Computed values

With r2SCAN+D3(BJ)-ATM, we obtain for Ca3Na6Ge3Se2Br16 (space group P1) (middle one of the dopant pairs) a defect pairing energy (negative when pairing is favourable) of -1.053 eV. Calculations on double perovskite TiNiLa2O6 with r2SCAN+rVV10 yield a net magnetic moment μ of 0.20 μB/atom. Calculations on AlSc2Y (space group P4mm) with PET-OMat-S (machine-learned potential) yield a formation energy per atom of -0.20 eV atom⁻¹. Calculations on a substitutional Ni impurity at the Cu site (Ni(Cu)) in AlCuPt2 (space group P4/mmm) (1 out of 8) with optB88-vdW yield an electronic DOS in a window of about ±0.4 eV centered on the Fermi energy of 0.304 states/eV per atom. With LDA (VWN), we obtain for InNbZr2 (space group P4/mmm) an electronic DOS in a window of about ±0.2 eV centered on the Fermi energy of 1.030 states/eV per atom and an avg. Fermi velocity vF of 3.401 10⁵ m/s. Calculations on a substitutional Cl impurity at the Se site (Cl(Se)) (6-fold site) in Bi8Se3 (space group C2/m) (1 out of 9) with r2SCAN+D3(BJ) yield a cell length a of 7.558 Å, a b-axis length of 4.437 Å, a lattice parameter c of 21.48 Å, an average nearest-neighbor distance at the 6-coordinate dopant site of 3.183 Å and a relative change in volume per atom of 0.746 %. With DFT (r2SCAN), we obtain for a substitutional S impurity at the O site (S(O)) in K2H2MnOF5 (space group P21/m) (1 out of 4) (remark: not the ground state) a substitutional energy of 2.93 eV. Calculations on neutral interstitial Cu (Cu(i)) in Ga2In3P5 (space group Imm2) (30-atom supercell, elemental reference states) with DFT-PBEsol yield an E_form of 1.75 eV. With r2SCAN+SOC, we obtain for a substitutional Hg impurity at the Ga site (Hg(Ga)) (site 2 of 3) in Ga4Zn3Ca2Si (space group C222) (1 out of 12) an electronic DOS in a window of about ±0.4 eV centered on the Fermi energy of 0.247 states/eV per atom. Calculations on CuO2Br(11-20) surface (space group R-3m) (d_slab = 4.7 Å) with DFT (LDA) yield a net magnetic moment μ of 0.00 μB/atom. With r2SCAN+rVV10, we obtain for Sb substituting for Mo in MoP2 (space group Cmc21) (1 in 12) a substitutional energy of 5.27 eV. With r2SCAN+D3(BJ), we obtain for Sc3Pd2Cu (space group P4/mmm) an electronic DOS in a window of about ±0.2 eV centered on the Fermi energy of 0.611 states/eV per atom.